First-principles data

VS₂/1L-SnSe₂; r²SCAN+rVV10; unrelaxed work of separation W_sep 0.269 J m-2; interfacial spacing 3.29 Å; contact work function 5.67 eV; vacuum level (VL) shift due to the added sheet -0.165 eV